Within LDA on rescaled PBEsol geometries, a large island of monatomic height on the (110) surface of Cu (space group Fm-3m, cubic) (unreconstructed, Wulff shape at 0 K from the step along [1-10], the step along [1-12] and the step along [001]) (remark: the same calculation in r2SCAN+rVV10 missed its lab check; not converged with the slab's thickness or the k-mesh; sensitive to numerical error, as the lowest step costs so little) is found to have a ratio of the island's greatest width to its least of 20.31, a share of the island's perimeter (taken by the step along [1-10]) of 95 %, a share of the island's perimeter (taken by the step along [1-12]) of 0.0 % and a share of the island's perimeter (taken by the step along [001]) of 4 %.
Within RPBE on rescaled PBEsol geometries, a large island of monatomic height on the (0001) surface of Ru (space group P6_3/mmc, hexagonal) (unreconstructed, Wulff shape at 0 K from the close-packed steps (A and B in turn) and the open step along [1-100]) (remark: the same calculation in r2SCAN+rVV10 missed its lab check; not converged with the slab's thickness or the k-mesh) is found to have a ratio of the island's greatest width to its least of 1.14, a share of the island's perimeter (taken by the close-packed steps (A and B in turn)) of 96 % and a share of the island's perimeter (taken by the open step along [1-100]) of 4 %.
A large island of monatomic height on the (100) surface of Ir (space group Fm-3m, cubic) (unreconstructed, Wulff shape at 0 K from the step along [010] and the step along [011]) was studied in r²SCAN+rVV10 on rescaled PBEsol geometries (remark: this method missed its lab check; not converged with the slab's thickness or the k-mesh), where its ratio of the island's greatest width to its least equals 1.41, its share of the island's perimeter (taken by the step along [010]) equals 0.0 % and its share of the island's perimeter (taken by the step along [011]) equals 100 %.
Within PBEsol, a large island of monatomic height on the (111) surface of Al (space group Fm-3m, cubic) (unreconstructed, Wulff shape at 0 K from the A step (close-packed, with a square microfacet), the B step (close-packed, with a triangular microfacet) and the open step along [11-2]) (remark: the same calculation in r2SCAN+rVV10 missed its lab check; not converged with the slab's thickness or the k-mesh) is found to have a ratio of the island's greatest width to its least of 1.06, a share of the island's perimeter (taken by the A step) of 36 %, a share of the island's perimeter (taken by the B step) of 30 % and a share of the island's perimeter (taken by the open step along [11-2]) of 35 %.
A large island of monatomic height on the (111) surface of Rh (space group Fm-3m, cubic) (unreconstructed, Wulff shape at 0 K from the A step (close-packed, with a square microfacet), the B step (close-packed, with a triangular microfacet) and the open step along [11-2]) was studied in RPBE on rescaled PBEsol geometries (remark: the same calculation in r2SCAN+rVV10 missed its lab check), where its ratio of the island's greatest width to its least equals 1.15, its share of the island's perimeter (taken by the A step) equals 42 %, its share of the island's perimeter (taken by the B step) equals 58 % and its share of the island's perimeter (taken by the open step along [11-2]) equals 0.0 %.
A large monolayer island on the Al-ended (100) surface of NiAl (space group Pm-3m) (unreconstructed, Wulff shape at 0 K from the step along [010] and the step along [011]) was studied in PBEsol (remark: the same calculation in r2SCAN+rVV10 missed its lab check; not converged with the slab's thickness or the k-mesh; sensitive to numerical error, as the lowest step costs so little), where its ratio of the island's greatest width to its least equals 1.41, its share of the island's perimeter (taken by the step along [010]) equals 100 % and its share of the island's perimeter (taken by the step along [011]) equals 0.0 %.
Within LDA on rescaled PBEsol geometries, a large monolayer island on the (111) surface of Al3Sc (L12 structure, unreconstructed, Wulff shape at 0 K from the A step (close-packed, with a square microfacet), the B step (close-packed, with a triangular microfacet) and the open step along [11-2]) (remark: the same calculation in r2SCAN+rVV10 missed its lab check) is found to have a ratio of the island's greatest width to its least of 1.15, a share of the island's perimeter (taken by the A step) of 56 %, a share of the island's perimeter (taken by the B step) of 44 % and a share of the island's perimeter (taken by the open step along [11-2]) of 0.0 %.